Computed values

Compound & Space group & System & Functional & Remark & Electron affinity [eV] \\
\hline
Sc₂Sb₂Se₃Te₃ & - & 2D form & v2-sregTM & doubtful & 4.17 \\
YClBr₂ & C2/m & 2D form, 5-layer & DFT (LDA) & - & 4.02 \\
SrS & - & (001)-oriented film, around 15 angstroms thick, outermost strontium swapped out for cadmium & HSEsol & - & 5.34 \\
GaAlAsSb & Pmc21 & (010) surface, 14.4 Å film & hybrid DFT (HSE06) & - & 4.06 \\
MgZn5Se4Te2 & P31m & (10-10) surface, 12.4 Å film & TM & - & 3.58 \\
Cs₂KRhF₆(110) & Fm3̄m & 12.7-Å-thick slab & DFT-PBEsol & - & 2.67 \\
Pb4SnSe5 & C2/m & (100) surface, 12.4 Å film & HSE12 & - & 3.56 \\
TaMoReS₆ & - & neutral Mo-on-S antisite (MoS) (next to 1 Re and 2 Ta) in a sheet, 27-atom simulation cell & DFT (LDA) & doubtful & 4.97 \\